With DFT (LDA), we obtain for orthorhombic Ga2 In2 S3 Se1 [Fmm2] (remark: doubtful: it includes the strain energy of another functional's geometry) a mixing energy relative to InGaSe₂ and InGaS₂ in the I4/mcm structure of 3.041 meV per atom.